HSE06 hybrid DFT gives a thin (11-20)-oriented layer of Ca2LaAg2Ge2 (slab thickness of about 11 Å, indexed in the ordered cell, Ag atoms nearest the surface replaced with Li) a workfunction of 2.88 eV.

DFT-LDA gives the (110) cubic TiRhCoZn surface (space group #216) (10.4 Å thick film) a workfunction of 4.85 eV.

r²SCAN+rVV10 gives the (001) surface of Rh2Zn (space group I4/mmm) (16.4 Å film) a workfunction of 5.19 eV.

r2SCAN meta-GGA gives a thin (11-20)-oriented layer of Ni3GeSi (slab thickness of about 8 Å, indexed in the ordered cell, Ge atoms nearest the surface replaced with V) (remark: doubtful) a workfunction of 4.94 eV.

optPBE-vdW predicts that the (100) tetragonal LaIrSn3 surface (space group #107) (4.8 Å thick film) has a workfunction of 4.15 eV.

HSE06 hybrid DFT predicts that a thin (110)-oriented layer of Hf2Au3Cu (thickness ~7 Å, Hg replacing the outermost Au atoms) has a workfunction of 4.34 eV.

EV93 predicts that the (100) tetragonal YAg2GaAl surface (space group #129) (8.3 Å thick film) has a workfunction of 3.61 eV.

HSE06 hybrid DFT gives the (010) surface of YPt2In (space group P21/m) (8.7 Å film) a workfunction of 4.09 eV.

DFT-LDA gives a thin (11-20)-oriented layer of Ni2Ga2Al (~8 Å thick, indexed on the ordered crystal's axes) a workfunction of 4.83 eV.

HISS gives the (110) tetragonal TiRu5Al4 surface (space group #123) (4.2 Å thick film) a workfunction of 4.69 eV.

HSE06 hybrid DFT gives the (101) tetragonal Ta4VMn5 surface (space group #123) (5.9 Å thick film) a workfunction of 3.88 eV.

DFT (PBEsol) gives the (110) surface of Ni7Cu3 (space group C2/m) (10.1 Å film) a workfunction of 4.87 eV.